r²SCAN run on Sc2GaAlO6 (R3), neutral Al interstitial, 40-atom cell, from the pure elements (remark: doubtful: it includes the strain energy of another functional's geometry) finished: defect formation energy = 4.53 eV
LDA run on gold copper antimonide AuCuSb2, (10-10) slab, thickness ≈ 11 Å, Ag substituted for the outermost Sb (remark: doubtful) finished: density of states within about 0.2 eV of the Fermi level = 0.343 states/eV per atom
r²SCAN run on trigonal scandium gallium nitride ScGaN2 (No. 156), neutral interstitial N, supercell of 36 atoms finished: largest shift of a host atom = 0.646 Å
r²SCAN run on fcc thorium finished: density of states within about 0.4 eV of the Fermi level = 1.228 states/eV per atom
GGA-PBEsol run on cubic Laves phase HfW2 finished: density of states within about 0.4 eV of the Fermi level = 0.444 states/eV per atom
PET-OMAD-S (machine-learned potential) run on monoclinic ZrGeSi4N8 (No. 6) finished: bulk modulus = 194 GPa
GGA-PBEsol run on ε-Ag3Sn (Pmmn), Zn substituting for Ag (site 1 of 2), 1 in 24 finished: substitution energy = 0.24 eV
SevenNet-0 (machine-learned potential) run on monoclinic lutetium gallium aluminum oxide Lu2GaAlO6 (No. 12) finished: shear modulus (Hill average) = 82.80 GPa, Young's modulus (Hill average) = 212.9 GPa, highest zone-centre vibration of the computed cell = 745.2 cm⁻¹, Poisson's ratio (Hill average) = 0.285, longitudinal speed of sound in a polycrystal = 5.854 km/s, transverse speed of sound in a polycrystal = 3.208 km/s
LDA+SOC run on PtSSe, sheet finished: density of states within about 0.4 eV of the Fermi level = 0.012 states/eV per atom
HSE06@PBE run on (11-20) ferroelectric lithium niobate surface, 10.4 Å thin film finished: calculated band gap = 5.04 eV; vs experiment: bulk LiNbO3 (R3c): optical gap 3.7 eV (298 K)
LDA run on silicon nitride, (0001) slab, approximately 7 Å thick finished: ionization energy = 6.10 eV
rev-vdW-DF2 run on rhombohedral GeSb2SeTe3 (No. 160), two-dimensional (2D) nanosheet, number of layers: 1 finished: mean distance to the nearest neighbour = 2.946 Å, height between the outermost atoms = 10.86 Å, lattice constant a = 4.182 Å
PET-MAD-S 1.6+D3(BJ) (machine-learned potential) run on (110) tetragonal Ga2SbBi surface (No. 122), 6.7 Å thin film finished: surface energy = 0.61 J/m2
GGA-PBE run on tetragonal CdGeBi2 (No. 115) finished: energy of formation = 0.15 eV/atom
MS2 run on magnesium oxide, (0001) slab, thickness ≈ 11 Å, Zn substituted for the outermost Mg finished: electron affinity = 3.80 eV
revPBE run on monoclinic palladium zinc phosphide PdZnP4 (No. 7), Au substituting for Pd, 1 out of 4 (remark: doubtful: it includes the strain energy of another functional's geometry) finished: substitution energy = 1.43 eV
GGA-PBE run on In2SeS, sheet (remark: doubtful) finished: ionization energy = 6.25 eV
GGA-PBEsol run on HgZnSSe (P3m1), neutral Se-on-S antisite, 36-atom cell finished: mean outward shift of the defect site's first shell of neighbours = 0.091 Å, largest shift of a host atom = 0.091 Å
HSEsol run on (110) chalcopyrite magnesium silicon arsenide surface (No. 122), 4.2 Å thin film finished: electron affinity = 4.10 eV
GGA-PBEsol run on monoclinic thorium titanate (No. 15), Mn substituting for Ti, 1 out of 8 finished: substitution energy = 4.19 eV
GGA-PBE run on cubic Na2SbNbO6 (No. 225) finished: bulk modulus = 172 GPa
PBE+D3(BJ) run on (11-20) trigonal magnesium cadmium telluride MgCd2Te3 surface (No. 156), 9.3 Å thin film (remark: doubtful: it includes the strain energy of another functional's geometry) finished: surface energy = 0.45 J/m2
PBE+D3(BJ) run on monoclinic lithium aluminum gallium sulfide Li3AlGa2S6 (No. 5), two-dimensional (2D) nanosheet, number of layers: 1 finished: electron affinity = 4.23 eV
GGA-PBE run on orthorhombic strontium zirconium telluride SrZrTe6 (No. 38) finished: density of states within about 0.2 eV of the Fermi level = 0.392 states/eV per atom